Computed values

Task: estimate the r2SCAN meta-GGA result for Bi$_3$O$_4$F$_2$ [P4$_2$/mnm] (element: Bi).
Answer: mean screening shift of Bi 4f7/2 0.54 eV